Relaxed structures from a DFT study of the etch step (*N)Si(OH)3 + H2O(g) → *NH + Si(OH)4(g) (H2O breaking the last Si-N back bond; once the site has reacted with 2 H2O) on amorphous Si3N4 with 4.3 NH2 and 4.3 NH per nm²

They can include metastable forms, forms that only their symmetry keeps from distorting, and reference structures, such as a clean host or a free molecule. Many lattices were held, and may come from another functional. Learned potentials proposed many of the starting structures, and made any amorphous part.

A slab (33 H, 45 N, 4 O and 31 Si atoms), relaxed in r2SCAN+rVV10 with the first 39 atoms held:
113
Lattice="10.7284 0 0 0.5929 10.8538 0 0 0 25" pbc="T T F"
H 2.188 4.547 6
H 5.754 2.33 6.18
H 10.494 4.261 6.169
H 3.997 7.335 6.398
H 6.981 8.052 6.418
H 3.483 2.948 6.589
H 6.258 10.457 6.727
H 5.228 4.859 6.786
Si 1.007 4.577 6.898
H 1.956 8.568 7.009
H 10.335 1.802 7.179
N 3.734 6.919 7.282
Si 5.192 1.868 7.478
N 3.711 2.662 7.536
N 8.811 6.255 7.483
H 2.967 10.382 7.474
N 5.474 0.144 7.553
H 8.732 0.884 7.606
H 11.187 8.916 7.608
N 0.959 6.191 7.706
Si 7.428 7.49 7.714
N 8.138 0.096 7.828
Si 4.791 5.75 7.882
Si 2.231 7.385 7.867
N 10.335 8.554 8.019
N 1.193 3.546 8.275
Si 10.277 6.88 8.401
N 3.258 10.443 8.433
Si 10.619 2.415 8.501
N 6.178 6.616 8.522
Si 6.697 0.455 8.707
N 6.376 2.136 8.839
Si 2.889 3.427 8.774
Si 9.291 9.658 8.783
Si 8.696 4.95 8.914
N 7.897 8.588 8.904
N 9.094 3.269 8.985
N 3.942 4.813 9.137
N 2.371 7.853 9.543
Si 2.254 0.797 9.62
N 0.537 1.146 9.609
Si 3.472 9.264 9.646
Si 7.468 3.048 9.828
N 9.789 5.982 9.782
N 7.27 4.749 9.866
N 3.095 2.245 9.975
N 4.979 8.658 10.022
Si 6.652 8.91 10.042
Si 6.434 6.202 10.207
N 9.705 10.401 10.333
N 7.128 10.53 10.339
Si 3.895 5.106 10.824
N 3.383 10.571 10.849
Si 10.543 0.239 10.953
Si 1.95 7.094 11.101
N 7.069 7.576 11.075
N 2.262 5.375 11.25
N 5.019 6.273 11.215
Si 10.014 5.812 11.442
N 7.687 2.565 11.473
Si 8.44 10.321 11.514
Si 3.625 2.449 11.608
N 4.569 3.812 11.648
Si 4.716 7.909 11.612
N 11.088 7.131 11.733
N 10.481 4.169 11.792
N 1.024 9.795 11.912
N 3.051 7.957 12.149
N 4.749 1.266 12.175
N 10.231 1.427 12.175
Si 9.325 2.896 12.25
Si 4.489 10.657 12.166
H 1.383 2.086 12.316
Si 1.407 4.288 12.363
N 8.926 8.877 12.435
Si 6.431 1.801 12.543
N 2.163 2.736 12.497
H 5.043 4.025 12.522
N 8.718 6.048 12.529
Si 10.627 8.617 12.507
N 5.378 9.238 12.53
Si 7.875 7.514 12.576
N 7.397 0.426 12.869
H 10.122 0.941 13.062
Si 2.235 9.165 13.168
H 8.618 5.343 13.252
H 2.15 0.705 13.447
H 5.554 9.153 13.525
N 3.241 10.667 13.528
H 7.896 10.724 13.709
N 6.12 2.815 13.885
N 9.035 3.286 13.918
N 1.351 4.907 13.981
N 6.928 7.403 14.017
N 0.782 8.679 14.009
H 1.186 5.902 14.076
H 6.843 3.381 14.302
H 9.875 3.674 14.346
H 5.387 2.524 14.524
H 8.656 2.56 14.515
H 2.137 4.64 14.562
H 7.1 6.574 14.571
H 3.951 8.008 14.644
H 6.761 8.186 14.636
H 0.808 7.967 14.727
O 3.273 8.683 14.754
Si 3.823 10.413 15.25
O 3.772 1.152 15.507
O 5.36 9.773 15.457
H 5.925 10.464 15.82
H 3.108 1.695 15.94
H 2.051 9.711 16.379
O 2.622 10.484 16.375

A slab (33 H, 45 N, 4 O and 31 Si atoms), relaxed in r2SCAN+rVV10 with the first 39 atoms held:
113
Lattice="10.7284 0 0 0.5929 10.8538 0 0 0 25" pbc="T T F"
H 2.188 4.547 6
H 5.754 2.33 6.18
H 10.494 4.261 6.169
H 3.997 7.335 6.398
H 6.981 8.052 6.418
H 3.483 2.948 6.589
H 6.258 10.457 6.727
H 5.228 4.859 6.786
Si 1.007 4.577 6.898
H 1.956 8.568 7.009
H 10.335 1.802 7.179
N 3.734 6.919 7.282
Si 5.192 1.868 7.478
N 3.711 2.662 7.536
N 8.811 6.255 7.483
H 2.967 10.382 7.474
N 5.474 0.144 7.553
H 8.732 0.884 7.606
H 11.187 8.916 7.608
N 0.959 6.191 7.706
Si 7.428 7.49 7.714
N 8.138 0.096 7.828
Si 4.791 5.75 7.882
Si 2.231 7.385 7.867
N 10.335 8.554 8.019
N 1.193 3.546 8.275
Si 10.277 6.88 8.401
N 3.258 10.443 8.433
Si 10.619 2.415 8.501
N 6.178 6.616 8.522
Si 6.697 0.455 8.707
N 6.376 2.136 8.839
Si 2.889 3.427 8.774
Si 9.291 9.658 8.783
Si 8.696 4.95 8.914
N 7.897 8.588 8.904
N 9.094 3.269 8.985
N 3.942 4.813 9.137
N 2.371 7.853 9.543
Si 2.264 0.79 9.632
N 0.541 1.153 9.593
Si 3.485 9.262 9.644
Si 7.469 3.047 9.828
N 9.792 5.982 9.78
N 7.271 4.748 9.865
N 3.093 2.245 9.988
N 4.987 8.646 10.027
Si 6.655 8.906 10.044
Si 6.436 6.2 10.209
N 7.103 10.531 10.346
N 9.661 10.451 10.314
Si 3.911 5.089 10.829
Si 10.501 0.283 10.901
N 3.409 10.562 10.853
Si 1.966 7.072 11.102
N 7.08 7.569 11.073
N 5.023 6.267 11.224
N 2.282 5.36 11.268
Si 10.024 5.8 11.435
N 7.695 2.559 11.47
Si 8.42 10.336 11.516
Si 3.627 2.436 11.628
N 4.592 3.788 11.636
Si 4.726 7.908 11.619
N 11.104 7.114 11.74
N 10.493 4.157 11.772
N 0.973 9.792 11.772
N 3.052 7.973 12.143
N 10.231 1.423 12.171
Si 9.333 2.897 12.248
Si 4.473 10.63 12.243
N 4.73 1.259 12.262
Si 1.408 4.277 12.375
N 8.942 8.881 12.413
H 1.432 2.052 12.452
N 2.188 2.742 12.543
H 5.048 4.005 12.521
N 8.73 6.041 12.518
Si 10.631 8.608 12.479
Si 6.436 1.816 12.556
Si 7.892 7.512 12.569
N 5.398 9.205 12.57
N 7.391 0.431 12.884
Si 2.19 9.302 12.911
H 10.075 0.914 13.037
H 8.653 5.355 13.262
H 5.385 9.056 13.578
N 3.276 10.489 13.552
H 2.162 0.492 13.745
H 7.853 10.719 13.714
N 6.2 2.924 13.84
N 9.078 3.301 13.918
N 0.887 8.754 13.936
N 1.292 4.897 13.988
N 7.004 7.42 14.038
H 6.979 3.516 14.097
H 1.059 5.879 14.081
H 9.929 3.689 14.326
H 8.685 2.601 14.535
H 5.671 2.615 14.647
H 2.068 4.673 14.598
H 7.243 6.635 14.629
H 6.867 8.244 14.609
H 4.148 1.03 14.679
H 0.97 8.05 14.657
O 4.518 1.06 15.572
H 2.757 10.147 15.73
O 5.622 9.358 15.892
H 5.389 8.506 16.273
Si 4.758 10.62 16.5
O 3.171 10.267 16.595
O 4.703 0.042 18.007
H 4.145 0.568 18.582

A slab (33 H, 45 N, 4 O and 31 Si atoms), relaxed in r2SCAN+rVV10 with the first 39 atoms held:
113
Lattice="10.7284 0 0 0.5929 10.8538 0 0 0 25" pbc="T T F"
H 2.188 4.547 6
H 5.754 2.33 6.18
H 10.494 4.261 6.169
H 3.997 7.335 6.398
H 6.981 8.052 6.418
H 3.483 2.948 6.589
H 6.258 10.457 6.727
H 5.228 4.859 6.786
Si 1.007 4.577 6.898
H 1.956 8.568 7.009
H 10.335 1.802 7.179
N 3.734 6.919 7.282
Si 5.192 1.868 7.478
N 3.711 2.662 7.536
N 8.811 6.255 7.483
H 2.967 10.382 7.474
N 5.474 0.144 7.553
H 8.732 0.884 7.606
H 11.187 8.916 7.608
N 0.959 6.191 7.706
Si 7.428 7.49 7.714
N 8.138 0.096 7.828
Si 4.791 5.75 7.882
Si 2.231 7.385 7.867
N 10.335 8.554 8.019
N 1.193 3.546 8.275
Si 10.277 6.88 8.401
N 3.258 10.443 8.433
Si 10.619 2.415 8.501
N 6.178 6.616 8.522
Si 6.697 0.455 8.707
N 6.376 2.136 8.839
Si 2.889 3.427 8.774
Si 9.291 9.658 8.783
Si 8.696 4.95 8.914
N 7.897 8.588 8.904
N 9.094 3.269 8.985
N 3.942 4.813 9.137
N 2.371 7.853 9.543
Si 2.261 0.784 9.639
N 0.544 1.155 9.589
Si 3.489 9.26 9.642
Si 7.467 3.046 9.835
N 9.791 5.983 9.784
N 7.272 4.747 9.867
N 3.088 2.246 9.988
N 4.99 8.636 10.007
Si 6.657 8.907 10.05
Si 6.443 6.203 10.21
N 7.112 10.532 10.338
N 9.668 10.461 10.305
Si 3.916 5.096 10.825
Si 10.501 0.296 10.901
N 3.404 10.552 10.867
Si 1.966 7.07 11.096
N 7.093 7.565 11.073
N 5.03 6.269 11.231
N 2.285 5.358 11.27
Si 10.012 5.805 11.442
N 7.683 2.564 11.483
Si 8.433 10.337 11.504
Si 3.653 2.433 11.607
N 4.611 3.793 11.627
Si 4.726 7.914 11.606
N 11.107 7.109 11.747
N 10.481 4.165 11.79
N 0.974 9.797 11.758
N 3.054 7.971 12.128
N 4.743 1.255 12.215
N 10.241 1.436 12.166
Si 9.322 2.893 12.263
Si 4.479 10.637 12.262
Si 1.397 4.29 12.373
N 8.958 8.882 12.396
H 1.478 2.05 12.485
N 2.217 2.766 12.542
H 5.082 4.043 12.488
N 8.72 6.045 12.533
Si 10.64 8.613 12.465
N 5.431 9.216 12.513
Si 6.435 1.778 12.561
Si 7.9 7.527 12.578
N 7.415 0.418 12.873
Si 2.208 9.321 12.875
H 10.198 0.963 13.065
H 8.65 5.364 13.282
H 5.538 9.072 13.513
N 3.269 10.496 13.531
H 7.838 10.686 13.683
N 9.03 3.265 13.931
N 0.904 8.764 13.93
N 6.154 2.708 13.974
N 1.277 4.874 13.995
H 0.901 5.805 14.122
N 7.042 7.527 14.068
H 2.69 2.413 14.226
H 6.802 3.399 14.323
H 5.235 2.731 14.397
H 9.886 3.608 14.369
H 8.652 2.519 14.506
H 2.07 4.74 14.609
H 1.028 8.001 14.586
H 7.035 8.365 14.64
H 7.148 6.711 14.653
Si 2.37 0.42 15.019
H 0.933 10.441 15.029
O 2.968 1.93 15.05
H 5.942 0.604 15.233
O 0.763 0.424 15.318
O 6.405 10.503 15.328
H 5.54 10.423 15.773
O 3.757 10.426 16.203
H 3.501 10.641 17.104

A slab (33 H, 45 N, 4 O and 31 Si atoms), relaxed in r2SCAN+rVV10 with the first 39 atoms held:
113
Lattice="10.7284 0 0 0.5929 10.8538 0 0 0 25" pbc="T T F"
H 2.188 4.547 6
H 5.754 2.33 6.18
H 10.494 4.261 6.169
H 3.997 7.335 6.398
H 6.981 8.052 6.418
H 3.483 2.948 6.589
H 6.258 10.457 6.727
H 5.228 4.859 6.786
Si 1.007 4.577 6.898
H 1.956 8.568 7.009
H 10.335 1.802 7.179
N 3.734 6.919 7.282
Si 5.192 1.868 7.478
N 3.711 2.662 7.536
N 8.811 6.255 7.483
H 2.967 10.382 7.474
N 5.474 0.144 7.553
H 8.732 0.884 7.606
H 11.187 8.916 7.608
N 0.959 6.191 7.706
Si 7.428 7.49 7.714
N 8.138 0.096 7.828
Si 4.791 5.75 7.882
Si 2.231 7.385 7.867
N 10.335 8.554 8.019
N 1.193 3.546 8.275
Si 10.277 6.88 8.401
N 3.258 10.443 8.433
Si 10.619 2.415 8.501
N 6.178 6.616 8.522
Si 6.697 0.455 8.707
N 6.376 2.136 8.839
Si 2.889 3.427 8.774
Si 9.291 9.658 8.783
Si 8.696 4.95 8.914
N 7.897 8.588 8.904
N 9.094 3.269 8.985
N 3.942 4.813 9.137
N 2.371 7.853 9.543
Si 2.258 0.783 9.638
N 0.539 1.151 9.589
Si 3.49 9.259 9.64
Si 7.469 3.045 9.833
N 9.794 5.982 9.782
N 7.272 4.746 9.866
N 3.082 2.244 9.987
N 4.991 8.636 10.004
Si 6.659 8.906 10.051
Si 6.445 6.202 10.209
N 7.109 10.531 10.34
N 9.662 10.454 10.314
Si 3.918 5.096 10.826
Si 10.497 0.293 10.901
N 3.403 10.55 10.867
Si 1.966 7.072 11.097
N 7.099 7.563 11.07
N 5.031 6.271 11.23
N 2.286 5.361 11.27
Si 10.016 5.802 11.438
N 7.695 2.559 11.478
Si 8.424 10.34 11.516
Si 3.651 2.436 11.606
N 4.607 3.793 11.62
Si 4.727 7.915 11.603
N 10.489 4.163 11.787
N 11.106 7.111 11.75
N 0.972 9.797 11.763
N 3.056 7.973 12.128
N 4.745 1.259 12.219
N 10.241 1.432 12.167
Si 9.329 2.893 12.259
Si 4.484 10.64 12.255
Si 1.403 4.29 12.373
N 8.951 8.883 12.418
H 1.48 2.049 12.491
N 2.218 2.765 12.548
H 5.087 4.01 12.49
N 8.718 6.034 12.52
Si 10.637 8.614 12.473
N 5.435 9.219 12.508
Si 6.435 1.798 12.557
Si 7.899 7.517 12.579
N 7.395 0.424 12.888
Si 2.212 9.323 12.872
H 10.18 0.951 13.061
H 8.675 5.378 13.293
H 5.56 9.052 13.501
N 3.275 10.499 13.527
H 7.746 10.682 13.674
N 6.146 2.846 13.88
N 9.053 3.26 13.934
N 0.911 8.763 13.934
N 1.282 4.877 13.996
H 0.926 5.817 14.114
N 7.033 7.49 14.057
H 2.709 2.404 14.24
H 6.879 3.412 14.28
H 9.911 3.614 14.36
H 8.698 2.502 14.506
H 5.368 2.653 14.498
H 2.079 4.738 14.604
H 6.98 6.617 14.56
H 1.041 7.994 14.581
H 7.036 8.281 14.69
Si 2.426 0.399 15.033
O 2.984 1.922 15.064
H 1.005 10.377 15.076
O 0.841 0.338 15.421
O 6.558 10.151 15.481
H 5.634 10.245 15.797
H 6.446 0.01 15.91
O 3.9 10.417 16.17
H 3.633 10.562 17.081

A slab (33 H, 45 N, 4 O and 31 Si atoms), relaxed in r2SCAN+rVV10 with the first 39 atoms held:
113
Lattice="10.7284 0 0 0.5929 10.8538 0 0 0 25" pbc="T T F"
H 2.188 4.547 6
H 5.754 2.33 6.18
H 10.494 4.261 6.169
H 3.997 7.335 6.398
H 6.981 8.052 6.418
H 3.483 2.948 6.589
H 6.258 10.457 6.727
H 5.228 4.859 6.786
Si 1.007 4.577 6.898
H 1.956 8.568 7.009
H 10.335 1.802 7.179
N 3.734 6.919 7.282
Si 5.192 1.868 7.478
N 3.711 2.662 7.536
N 8.811 6.255 7.483
H 2.967 10.382 7.474
N 5.474 0.144 7.553
H 8.732 0.884 7.606
H 11.187 8.916 7.608
N 0.959 6.191 7.706
Si 7.428 7.49 7.714
N 8.138 0.096 7.828
Si 4.791 5.75 7.882
Si 2.231 7.385 7.867
N 10.335 8.554 8.019
N 1.193 3.546 8.275
Si 10.277 6.88 8.401
N 3.258 10.443 8.433
Si 10.619 2.415 8.501
N 6.178 6.616 8.522
Si 6.697 0.455 8.707
N 6.376 2.136 8.839
Si 2.889 3.427 8.774
Si 9.291 9.658 8.783
Si 8.696 4.95 8.914
N 7.897 8.588 8.904
N 9.094 3.269 8.985
N 3.942 4.813 9.137
N 2.371 7.853 9.543
Si 2.261 0.784 9.638
N 0.544 1.155 9.589
Si 3.489 9.26 9.642
Si 7.467 3.046 9.835
N 9.79 5.984 9.785
N 7.272 4.747 9.867
N 3.088 2.245 9.987
N 4.99 8.637 10.007
Si 6.657 8.908 10.05
Si 6.443 6.203 10.209
N 7.112 10.532 10.338
N 9.667 10.46 10.306
Si 3.915 5.096 10.825
Si 10.5 0.296 10.901
N 3.404 10.553 10.867
Si 1.967 7.071 11.097
N 7.092 7.566 11.073
N 5.03 6.269 11.23
N 2.285 5.359 11.268
Si 10.012 5.806 11.443
N 7.684 2.565 11.485
Si 8.432 10.338 11.504
Si 3.651 2.433 11.607
N 4.608 3.794 11.629
Si 4.728 7.914 11.607
N 11.108 7.11 11.749
N 10.482 4.167 11.791
N 0.975 9.797 11.758
N 3.055 7.971 12.129
N 4.743 1.256 12.216
N 10.239 1.436 12.166
Si 9.323 2.894 12.264
Si 4.479 10.637 12.261
Si 1.399 4.291 12.372
N 8.957 8.883 12.398
H 1.474 2.049 12.479
N 2.213 2.764 12.541
H 5.08 4.04 12.491
N 8.718 6.046 12.532
Si 10.64 8.615 12.466
N 5.431 9.218 12.515
Si 6.434 1.781 12.561
Si 7.898 7.528 12.578
N 7.412 0.418 12.875
Si 2.209 9.32 12.875
H 10.199 0.963 13.066
H 8.648 5.365 13.281
H 5.534 9.075 13.515
N 3.269 10.497 13.53
H 7.826 10.682 13.679
N 9.035 3.268 13.933
N 0.903 8.767 13.931
N 6.155 2.722 13.966
N 1.289 4.878 13.994
H 0.941 5.819 14.12
N 7.037 7.525 14.067
H 2.691 2.411 14.221
H 6.812 3.401 14.32
H 5.247 2.727 14.412
H 9.89 3.617 14.367
H 8.664 2.521 14.51
H 2.076 4.719 14.611
H 7.142 6.707 14.65
H 1.025 8.008 14.591
H 7.026 8.361 14.64
Si 2.369 0.421 15.018
O 2.969 1.93 15.047
H 0.932 10.442 15.025
O 0.762 0.425 15.316
H 5.957 0.563 15.271
O 6.408 10.464 15.36
H 5.533 10.393 15.787
O 3.754 10.426 16.203
H 3.482 10.628 17.103

A slab (33 H, 45 N, 4 O and 31 Si atoms), relaxed in r2SCAN+rVV10 with the first 39 atoms held:
113
Lattice="10.7284 0 0 0.5929 10.8538 0 0 0 25" pbc="T T F"
H 2.188 4.547 6
H 5.754 2.33 6.18
H 10.494 4.261 6.169
H 3.997 7.335 6.398
H 6.981 8.052 6.418
H 3.483 2.948 6.589
H 6.258 10.457 6.727
H 5.228 4.859 6.786
Si 1.007 4.577 6.898
H 1.956 8.568 7.009
H 10.335 1.802 7.179
N 3.734 6.919 7.282
Si 5.192 1.868 7.478
N 3.711 2.662 7.536
N 8.811 6.255 7.483
H 2.967 10.382 7.474
N 5.474 0.144 7.553
H 8.732 0.884 7.606
H 11.187 8.916 7.608
N 0.959 6.191 7.706
Si 7.428 7.49 7.714
N 8.138 0.096 7.828
Si 4.791 5.75 7.882
Si 2.231 7.385 7.867
N 10.335 8.554 8.019
N 1.193 3.546 8.275
Si 10.277 6.88 8.401
N 3.258 10.443 8.433
Si 10.619 2.415 8.501
N 6.178 6.616 8.522
Si 6.697 0.455 8.707
N 6.376 2.136 8.839
Si 2.889 3.427 8.774
Si 9.291 9.658 8.783
Si 8.696 4.95 8.914
N 7.897 8.588 8.904
N 9.094 3.269 8.985
N 3.942 4.813 9.137
N 2.371 7.853 9.543
Si 2.252 0.785 9.633
N 0.537 1.15 9.592
Si 3.489 9.258 9.638
Si 7.466 3.048 9.833
N 9.791 5.983 9.783
N 7.271 4.748 9.863
N 3.081 2.246 9.988
N 4.991 8.638 10.012
Si 6.66 8.906 10.053
Si 6.446 6.204 10.208
N 9.674 10.433 10.315
N 7.117 10.531 10.347
Si 3.915 5.098 10.825
Si 10.495 0.296 10.916
N 3.399 10.551 10.855
Si 1.971 7.077 11.104
N 7.107 7.562 11.068
N 5.032 6.27 11.229
N 2.288 5.362 11.273
Si 10.016 5.804 11.44
N 7.674 2.576 11.48
Si 8.436 10.317 11.518
Si 3.645 2.433 11.607
N 4.601 3.794 11.634
Si 4.718 7.912 11.609
N 11.11 7.109 11.742
N 10.485 4.167 11.788
N 0.982 9.809 11.791
N 3.052 7.984 12.142
N 4.745 1.254 12.202
N 10.219 1.436 12.167
Si 4.491 10.627 12.215
Si 9.319 2.895 12.257
Si 1.4 4.287 12.374
N 8.967 8.873 12.427
H 1.466 2.037 12.473
N 2.206 2.751 12.546
H 5.085 4.044 12.488
N 8.726 6.041 12.535
Si 10.653 8.605 12.472
N 5.443 9.21 12.507
Si 6.434 1.78 12.558
Si 7.901 7.52 12.577
N 7.379 0.397 12.862
Si 2.213 9.342 12.92
H 10.195 0.99 13.092
H 8.646 5.353 13.276
H 5.497 9.073 13.512
N 3.302 10.515 13.522
H 7.563 0.009 13.776
N 9.028 3.267 13.931
N 0.909 8.745 13.941
N 6.161 2.698 13.978
N 1.302 4.877 13.997
H 1.012 5.84 14.114
N 7.009 7.481 14.053
H 2.671 2.332 14.192
H 6.844 3.352 14.334
H 9.878 3.66 14.336
H 5.235 2.785 14.375
H 8.762 2.468 14.501
H 2.085 4.681 14.608
H 7.136 6.659 14.627
H 1.033 8.014 14.63
H 6.974 8.3 14.644
H 10.967 10.278 14.73
Si 3.127 0.322 15.036
O 10.075 0.335 14.974
O 3.046 1.948 15.033
H 5.31 0.642 15.292
O 5.272 10.778 15.432
H 10.76 0.616 15.593
O 2.723 10.502 16.149
H 3.001 10.581 17.064

A slab (29 H, 45 N and 30 Si atoms), relaxed in r2SCAN+rVV10 with the first 39 atoms held:
104
Lattice="10.7284 0 0 0.5929 10.8538 0 0 0 25" pbc="T T F"
H 2.188 4.547 6
H 5.754 2.33 6.18
H 10.494 4.26 6.169
H 3.997 7.335 6.398
H 6.981 8.052 6.418
H 3.483 2.948 6.589
H 6.258 10.457 6.727
H 5.228 4.858 6.786
Si 1.007 4.578 6.898
H 1.956 8.568 7.009
H 10.335 1.802 7.178
N 3.734 6.919 7.282
Si 5.192 1.868 7.478
N 3.711 2.662 7.536
N 8.811 6.255 7.483
H 2.967 10.382 7.474
N 5.474 0.144 7.553
H 8.732 0.884 7.606
H 11.187 8.916 7.608
N 0.959 6.191 7.706
Si 7.428 7.49 7.714
N 8.138 0.096 7.828
Si 4.791 5.75 7.882
Si 2.231 7.385 7.867
N 10.335 8.554 8.019
N 1.193 3.546 8.276
Si 10.277 6.88 8.401
N 3.258 10.443 8.433
Si 10.619 2.415 8.501
N 6.178 6.616 8.522
Si 6.696 0.455 8.708
N 6.376 2.136 8.84
Si 2.89 3.427 8.774
Si 9.291 9.658 8.783
Si 8.696 4.95 8.914
N 7.897 8.588 8.904
N 9.094 3.269 8.985
N 3.942 4.813 9.137
N 2.371 7.853 9.543
Si 2.262 0.789 9.644
N 0.541 1.15 9.587
Si 3.489 9.259 9.634
Si 7.47 3.045 9.829
N 9.797 5.974 9.779
N 7.275 4.747 9.871
N 3.084 2.251 9.998
N 4.99 8.626 9.981
Si 6.656 8.91 10.053
Si 6.444 6.2 10.204
N 9.669 10.444 10.312
N 7.116 10.533 10.343
Si 3.933 5.088 10.825
Si 10.507 0.289 10.901
N 3.412 10.548 10.864
Si 1.978 7.062 11.101
N 7.11 7.557 11.065
N 5.037 6.277 11.241
N 2.309 5.347 11.3
Si 10.041 5.785 11.43
N 7.705 2.552 11.469
Si 8.437 10.333 11.514
Si 3.675 2.448 11.62
N 4.679 3.78 11.563
Si 4.705 7.926 11.583
N 11.115 7.102 11.728
N 0.98 9.788 11.748
N 10.501 4.144 11.774
N 3.054 7.977 12.131
N 4.767 1.26 12.227
N 10.23 1.413 12.17
Si 9.344 2.877 12.247
Si 4.49 10.647 12.245
Si 1.412 4.263 12.39
N 8.97 8.879 12.433
Si 6.449 1.8 12.541
H 5.114 4.013 12.452
N 8.765 6.046 12.536
Si 7.928 7.514 12.547
Si 10.661 8.6 12.466
N 5.443 9.226 12.467
N 2.316 2.82 12.611
N 7.404 0.421 12.883
Si 2.199 9.34 12.887
H 1.771 2.042 12.974
H 10.172 0.92 13.055
H 8.624 5.345 13.255
H 5.767 9.031 13.413
N 3.246 10.562 13.473
H 7.88 10.707 13.711
N 6.191 2.865 13.861
N 9.061 3.266 13.921
N 0.917 8.744 13.92
N 1.202 4.874 14.004
N 7.022 7.579 14.039
H 0.729 5.767 14.085
H 6.934 3.435 14.238
H 6.436 6.772 14.223
H 9.914 3.641 14.339
H 8.703 2.52 14.506
H 5.41 2.723 14.481
H 3.474 10.573 14.459
H 2.038 4.887 14.575
H 1.05 7.987 14.578
H 7.614 7.728 14.849

A slab (29 H, 45 N and 30 Si atoms), relaxed in r2SCAN+rVV10 with the first 39 atoms held:
104
Lattice="10.7284 0 0 0.5929 10.8538 0 0 0 25" pbc="T T F"
H 2.188 4.547 6
H 5.754 2.33 6.18
H 10.494 4.261 6.169
H 3.997 7.335 6.398
H 6.981 8.052 6.418
H 3.483 2.948 6.589
H 6.258 10.457 6.727
H 5.228 4.859 6.786
Si 1.007 4.577 6.898
H 1.956 8.568 7.009
H 10.335 1.802 7.179
N 3.734 6.919 7.282
Si 5.192 1.868 7.478
N 3.711 2.662 7.536
N 8.811 6.255 7.483
H 2.967 10.382 7.474
N 5.474 0.144 7.553
H 8.732 0.884 7.606
H 11.187 8.916 7.608
N 0.959 6.191 7.706
Si 7.428 7.49 7.714
N 8.138 0.096 7.828
Si 4.791 5.75 7.882
Si 2.231 7.385 7.867
N 10.335 8.554 8.019
N 1.193 3.546 8.275
Si 10.277 6.88 8.401
N 3.258 10.443 8.433
Si 10.619 2.415 8.501
N 6.178 6.616 8.522
Si 6.697 0.455 8.707
N 6.376 2.136 8.839
Si 2.889 3.427 8.774
Si 9.291 9.658 8.783
Si 8.696 4.95 8.914
N 7.897 8.588 8.904
N 9.094 3.269 8.985
N 3.942 4.813 9.137
N 2.371 7.853 9.543
Si 2.265 0.789 9.637
N 0.541 1.152 9.595
Si 3.486 9.265 9.644
Si 7.469 3.047 9.828
N 9.793 5.979 9.781
N 7.271 4.747 9.866
N 3.09 2.248 9.989
N 4.988 8.641 10.015
Si 6.656 8.903 10.046
Si 6.438 6.2 10.207
N 9.669 10.441 10.317
N 7.109 10.529 10.345
Si 3.912 5.094 10.825
Si 10.508 0.281 10.908
N 3.413 10.561 10.858
Si 1.962 7.078 11.103
N 7.1 7.56 11.063
N 5.025 6.272 11.227
N 2.282 5.363 11.272
Si 10.02 5.8 11.437
N 7.692 2.558 11.471
Si 8.427 10.331 11.512
Si 3.635 2.437 11.625
N 4.602 3.792 11.623
Si 4.709 7.913 11.606
N 11.098 7.114 11.739
N 10.487 4.157 11.783
N 0.976 9.794 11.789
N 3.046 7.977 12.146
N 4.74 1.257 12.236
N 10.231 1.423 12.173
Si 9.33 2.891 12.249
Si 4.474 10.635 12.26
Si 1.407 4.276 12.373
N 8.941 8.883 12.428
Si 6.43 1.802 12.544
H 1.48 2.04 12.541
H 5.076 4.023 12.491
N 8.725 6.039 12.525
Si 10.634 8.608 12.485
N 5.42 9.201 12.537
N 2.212 2.758 12.555
Si 7.893 7.513 12.565
N 7.402 0.432 12.878
Si 2.191 9.309 12.943
H 10.088 0.913 13.04
H 8.655 5.358 13.273
H 5.385 9.016 13.535
N 3.319 10.439 13.568
H 7.871 10.718 13.705
N 6.181 2.866 13.861
N 9.057 3.276 13.925
N 0.877 8.747 13.946
H 2.334 0.388 14.045
N 1.281 4.905 13.987
N 6.999 7.445 14.045
H 1.01 5.88 14.058
H 6.924 3.447 14.222
H 9.907 3.662 14.338
H 8.699 2.538 14.52
H 5.414 2.72 14.498
H 2.099 4.748 14.565
H 7.155 6.618 14.605
H 6.993 8.254 14.649
H 0.961 8.042 14.666
